| compound | symmetry | functional | atomization energy per atom [eV atom⁻¹] |
|---|---|---|---|
| SrCu<sub>2</sub>O<sub>2</sub> | I4<sub>1</sub>/amd | r2SCAN | 4.57 |
| NbPt3 | P21/m | r2SCAN | 6.59 |